DFT results

C5N4 [R3c] | PBEsol+D3(BJ) (remark: without LO-TO splitting) | highest Γ-point phonon frequency 2293 cm⁻¹
SnAg₂MgSe₃Te [#8] | DFT (PBEsol) (remark: without LO-TO splitting) | highest Γ-point phonon frequency 270 cm⁻¹
Ta2V3Cr [R-3m] | DFT (PBEsol) (remark: without LO-TO splitting) | highest Γ-point phonon frequency 402 cm⁻¹
PdV₂SrO₈ [#147] | DFT (r2SCAN) (remark: without LO-TO splitting) | highest Γ-point phonon frequency 957 cm⁻¹